hcp Co (P63/mmc) / PBE / magnetic moment 1.6 Bohr magnetons per atom; vs measured: saturation moment per atom 1.7 μB (0 K)
manganese selenide (R-3m), antimony at the selenium position, 1/14 substitution / PBEsol (remark: doubtful) / net spin magnetic moment per cell 0.002 Bohr magnetons / maximum site-projected spin moment 3.957 Bohr magnetons
calcium pyroniobate (Fd-3m), zirconium at the niobium position, 1/8 substitution / PBE (remark: doubtful: it includes the strain energy of another functional's geometry) / energy of substitution -0.4 eV
tantalum nitride (P63/mmc), phosphorus at the nitrogen position, 1/18 substitution / r2SCAN / lattice constant a 2.979 Å / cell length c 5.698 Å / mean dopant-site bond length (CN = 6) 2.344 Å / relative change in volume per atom 2.867 %
TiVMnCo (P4mm) / PBE / K_0 197 GPa
tolbachite (copper(II) chloride), 2D sheet, 1 ML / SevenNet-0+D3(BJ) (machine-learned potential) / formation energy from the elements -0.5 eV atom⁻¹
Mo4Se5S3 (P1), neutral selenium antisite on the sulfur site (site 1 of 3), cell size N_atoms = 24 / r2SCAN+D3(BJ) / average outward displacement of the defect's nearest neighbors 0.022 Å / maximum host-atom displacement Δr_max 0.023 Å
Na2PdAs2 (Cmcm) / HSE06 / computed VBM–CBM gap 1.0 eV
ScGaAl2N4 (Cm) / GLLB-SC / computed VBM–CBM gap 4.8 eV
LiHg3 (P63/mmc) / r2SCAN (remark: doubtful) / electronic DOS in a window of about ±0.4 eV centered on the Fermi energy 0.252 states/eV per atom
matlockite-type lanthanum oxychloride, arsenic at the oxygen position, 1/8 substitution / SevenNet-l3i5+D3(BJ) (machine-learned potential) / energy of substitution 8.0 eV
NbMoSe4 (Cm), 2D sheet, 1 ML / PBE+D3(BJ) / electronic DOS in a window of about ±0.2 eV centered on the Fermi energy 0.688 states/eV per atom
PtNiAl3 (P3m1) / PBE (remark: without LO-TO splitting) / highest phonon wavenumber at q = 0 (without LO–TO splitting) 368 cm⁻¹
lithium metasilicate(110) (Cmc21), 4.7-Å-thick slab / rigid-ion Morse (force field) / surface energy σ 1.0 J m⁻²
InGaN2(010) (Pmc21), 11.7-Å-thick slab / PBEsol / valence band maximum below the vacuum level 5.2 eV
rhombohedral lanthanum gallate(11-20), 5.5-Å-thick slab / PBEsol / electron affinity (EA) 3.0 eV